Simulation summary

Rb2Pb2Te2S in C2/m
functional: r2SCAN+rVV10
occupation n_4p per Rb atom: 6.0
centroid of the occupied Rb 4p PDOS (E_VBM = 0): -11.57 eV
occupation n_6s per Pb atom: 1.9
centroid of the occupied Pb 6s PDOS (E_VBM = 0): -7.74 eV
occupation n_6p per Pb atom: 1.8
occupation n_5s per Te atom: 1.8

Pd9PtSn2 in P4/mmm, #123
functional: r2SCAN
occupation n_4d per Pd atom: 9.3
E_F-referenced center of mass of the occupied Pd 4d partial DOS: -2.71 eV
occupation n_5d per Pt atom: 9.0
E_F-referenced center of mass of the occupied Pt 5d partial DOS: -2.63 eV
occupation n_5s per Sn atom: 1.4
E_F-referenced center of mass of the occupied Sn 5s partial DOS: -7.99 eV

CsN2H5S2O6 in P212121, #19
functional: r2SCAN+rVV10
occupation n_3p per S atom: 1.4
centroid of the occupied S 3p PDOS (E_VBM = 0): -6.43 eV
occupation n_2p per O atom: 4.9
centroid of the occupied O 2p PDOS (E_VBM = 0): -2.84 eV

C30H36N2O2 in P-1, #2
functional: r2SCAN+rVV10
occupation n_2p per N atom: 3.6
centroid of the occupied N 2p PDOS (E_VBM = 0): -6.02 eV

SrMg2Au2In in P-3m1
functional: r2SCAN
occupation n_5d per Au atom: 9.8
E_F-referenced center of mass of the occupied Au 5d partial DOS: -4.91 eV
occupation n_5s per In atom: 1.6
E_F-referenced center of mass of the occupied In 5s partial DOS: -5.77 eV
occupation n_5p per In atom: 3.3
E_F-referenced center of mass of the occupied In 5p partial DOS: -2.82 eV

C8H16CoO12 in P-1, #2
functional: r2SCAN+U+rVV10
occupation n_2p per O atom: 4.9
centroid of the occupied O 2p PDOS (E_VBM = 0): -5.14 eV

Yb4Rh7Sb6 in Im-3m
functional: r2SCAN
occupation n_5d per Yb atom: 2.1
occupation n_4f per Yb atom: 13.7
E_F-referenced center of mass of the occupied Yb 4f partial DOS: -0.52 eV
occupation n_4d per Rh atom: 8.4
E_F-referenced center of mass of the occupied Rh 4d partial DOS: -2.61 eV
occupation n_5s per Sb atom: 1.4

Co2Ni5Cu2 in C2/m
functional: r2SCAN
occupation n_3d per Co atom: 7.7
E_F-referenced center of mass of the occupied Co 3d partial DOS: -3.01 eV
occupation n_3d per Ni atom: 8.8
E_F-referenced center of mass of the occupied Ni 3d partial DOS: -2.17 eV
occupation n_3d per Cu atom: 9.7
E_F-referenced center of mass of the occupied Cu 3d partial DOS: -3.10 eV

C16H22N4NiO10S2 in P-1
functional: r2SCAN+rVV10
occupation n_2p per N atom: 3.7
centroid of the occupied N 2p PDOS (E_VBM = 0): -5.47 eV
occupation n_1s per H atom: 0.5
centroid of the occupied H 1s PDOS (E_VBM = 0): -7.09 eV
occupation n_3d per Ni atom: 8.3
centroid of the occupied Ni 3d PDOS (E_VBM = 0): -1.30 eV

Ce2SnBr8 in C2/m
functional: r2SCAN+rVV10
occupation n_4p per Br atom: 5.3
centroid of the occupied Br 4p PDOS (E_VBM = 0): -2.97 eV

Ba3HfV2O9 in C2, #5
functional: r2SCAN+U
occupation n_5p per Ba atom: 5.9
centroid of the occupied Ba 5p PDOS (E_VBM = 0): -11.31 eV
occupation n_5d per Hf atom: 1.9
centroid of the occupied Hf 5d PDOS (E_VBM = 0): -4.06 eV
occupation n_3d per V atom: 3.0
centroid of the occupied V 3d PDOS (E_VBM = 0): -3.39 eV

Sr4Mg3Ga2 in C2/m, #12
functional: r2SCAN
occupation n_4s per Ga atom: 1.7
E_F-referenced center of mass of the occupied Ga 4s partial DOS: -5.87 eV
occupation n_4p per Ga atom: 3.5
E_F-referenced center of mass of the occupied Ga 4p partial DOS: -1.53 eV

AgGa3(BO3)4 in R32, #155
functional: r2SCAN
occupation n_2p per B atom: 1.0
E_F-referenced center of mass of the occupied B 2p partial DOS: -4.63 eV
occupation n_2p per O atom: 4.9
E_F-referenced center of mass of the occupied O 2p partial DOS: -3.02 eV

Hf6NiBi2 in P-62m, #189
functional: r2SCAN
occupation n_5d per Hf atom: 3.1
E_F-referenced center of mass of the occupied Hf 5d partial DOS: -1.92 eV
occupation n_3d per Ni atom: 8.7
E_F-referenced center of mass of the occupied Ni 3d partial DOS: -2.70 eV
occupation n_6s per Bi atom: 1.5
E_F-referenced center of mass of the occupied Bi 6s partial DOS: -12.12 eV

CuAu4Zn4 in I4/mmm, #139
functional: r2SCAN
occupation n_3d per Cu atom: 9.8
E_F-referenced center of mass of the occupied Cu 3d partial DOS: -3.06 eV
occupation n_5d per Au atom: 9.8
E_F-referenced center of mass of the occupied Au 5d partial DOS: -5.04 eV
occupation n_3d per Zn atom: 10
E_F-referenced center of mass of the occupied Zn 3d partial DOS: -7.90 eV

Tl2Fe(SO4)2·6H2O in P21/c
functional: r2SCAN+U
occupation n_6s per Tl atom: 2.0
centroid of the occupied Tl 6s PDOS (E_VBM = 0): -4.00 eV
occupation n_6p per Tl atom: 0.4
centroid of the occupied Tl 6p PDOS (E_VBM = 0): -4.69 eV
occupation n_3d per Fe atom: 6.2
centroid of the occupied Fe 3d PDOS (E_VBM = 0): -3.09 eV

ZnMoO4·H2O in C2/c, #15
functional: r2SCAN
occupation n_3d per Zn atom: 9.9
centroid of the occupied Zn 3d PDOS (E_VBM = 0): -3.95 eV
occupation n_4d per Mo atom: 3.4
centroid of the occupied Mo 4d PDOS (E_VBM = 0): -3.80 eV
occupation n_2p per O atom: 4.9
centroid of the occupied O 2p PDOS (E_VBM = 0): -2.60 eV

RbLaHgS3 in Cmcm, #63
functional: r2SCAN+rVV10
occupation n_4p per Rb atom: 6.0
centroid of the occupied Rb 4p PDOS (E_VBM = 0): -10.01 eV
occupation n_5d per La atom: 1.8
occupation n_4f per La atom: 0.2
centroid of the occupied La 4f PDOS (E_VBM = 0): -0.78 eV
occupation n_5d per Hg atom: 9.9

Ti2IrGa in F-43m, #216
functional: r2SCAN
occupation n_4p per Ga atom: 2.7
E_F-referenced center of mass of the occupied Ga 4p partial DOS: -3.37 eV

Rb4PaNp3Te8 in R-3m, #166
functional: r2SCAN+rVV10
occupation n_4p per Rb atom: 6.0
E_F-referenced center of mass of the occupied Rb 4p partial DOS: -12.63 eV
occupation n_6d per Pa atom: 2.4
occupation n_5f per Pa atom: 1.9
E_F-referenced center of mass of the occupied Pa 5f partial DOS: -0.77 eV
occupation n_6d per Np atom: 2.0

C6H5Cl3KNO5Ru in P-1, #2
functional: r2SCAN+rVV10
occupation n_3p per K atom: 6.0
centroid of the occupied K 3p PDOS (E_VBM = 0): -12.06 eV
occupation n_4d per Ru atom: 6.2
centroid of the occupied Ru 4d PDOS (E_VBM = 0): -2.85 eV
occupation n_2p per C atom: 2.4
centroid of the occupied C 2p PDOS (E_VBM = 0): -5.85 eV

Cs3RuCl7 in P4/mbm
functional: r2SCAN+rVV10
occupation n_5p per Cs atom: 6.0
centroid of the occupied Cs 5p PDOS (E_VBM = 0): -6.90 eV
occupation n_4d per Ru atom: 6.2
centroid of the occupied Ru 4d PDOS (E_VBM = 0): -3.43 eV
occupation n_3p per Cl atom: 5.5
centroid of the occupied Cl 3p PDOS (E_VBM = 0): -2.31 eV

La3HfN4 in Cmmm, #65
functional: r2SCAN
occupation n_2p per N atom: 4.0
E_F-referenced center of mass of the occupied N 2p partial DOS: -2.81 eV

LaRuP2 in P21/m, #11
functional: r2SCAN
occupation n_3p per P atom: 3.4
E_F-referenced center of mass of the occupied P 3p partial DOS: -3.97 eV

LaY3Se4 in P63/mmc, #194
functional: r2SCAN+rVV10
occupation n_5d per La atom: 2.2
occupation n_4f per La atom: 0.2
E_F-referenced center of mass of the occupied La 4f partial DOS: -2.38 eV
occupation n_4d per Y atom: 2.2
occupation n_4p per Se atom: 4.6
E_F-referenced center of mass of the occupied Se 4p partial DOS: -5.08 eV

Ti2NiRu in P4/mmm, #123
functional: r2SCAN
occupation n_3d per Ti atom: 2.9
E_F-referenced center of mass of the occupied Ti 3d partial DOS: -2.45 eV
occupation n_3d per Ni atom: 8.7
E_F-referenced center of mass of the occupied Ni 3d partial DOS: -2.67 eV
occupation n_4d per Ru atom: 7.4
E_F-referenced center of mass of the occupied Ru 4d partial DOS: -3.10 eV

La6Bi2ON in Fm-3m, #225
functional: r2SCAN+rVV10
occupation n_6p per Bi atom: 3.5
E_F-referenced center of mass of the occupied Bi 6p partial DOS: -2.97 eV
occupation n_2p per O atom: 4.7
E_F-referenced center of mass of the occupied O 2p partial DOS: -5.43 eV
occupation n_2p per N atom: 3.8
E_F-referenced center of mass of the occupied N 2p partial DOS: -3.36 eV

Ir3Ga2B in Pmm2, #25
functional: r2SCAN
occupation n_2p per B atom: 2.4
E_F-referenced center of mass of the occupied B 2p partial DOS: -5.05 eV

KLiPu2O4 in Cmcm
functional: r2SCAN+U
occupation n_3p per K atom: 5.9
centroid of the occupied K 3p PDOS (E_VBM = 0): -14.95 eV
occupation n_6d per Pu atom: 1.3
centroid of the occupied Pu 6d PDOS (E_VBM = 0): -4.50 eV
occupation n_5f per Pu atom: 5.2
centroid of the occupied Pu 5f PDOS (E_VBM = 0): -0.86 eV

Ca4As2N in I4/mmm
functional: r2SCAN
occupation n_4s per As atom: 1.8
E_F-referenced center of mass of the occupied As 4s partial DOS: -9.15 eV
occupation n_4p per As atom: 4.8
E_F-referenced center of mass of the occupied As 4p partial DOS: -0.96 eV
occupation n_2p per N atom: 4.8
E_F-referenced center of mass of the occupied N 2p partial DOS: -1.19 eV

K2CeUN4 in P2/m, #10
functional: r2SCAN
occupation n_6d per U atom: 2.0
centroid of the occupied U 6d PDOS (E_VBM = 0): -2.52 eV
occupation n_5f per U atom: 2.6
centroid of the occupied U 5f PDOS (E_VBM = 0): -1.30 eV
occupation n_2p per N atom: 3.9
centroid of the occupied N 2p PDOS (E_VBM = 0): -1.73 eV

Cu5ZnO8 in F-43m, #216
functional: r2SCAN
occupation n_3d per Cu atom: 9.0
centroid of the occupied Cu 3d PDOS (E_VBM = 0): -3.44 eV
occupation n_3d per Zn atom: 9.9
centroid of the occupied Zn 3d PDOS (E_VBM = 0): -5.08 eV
occupation n_2p per O atom: 5.1
centroid of the occupied O 2p PDOS (E_VBM = 0): -3.65 eV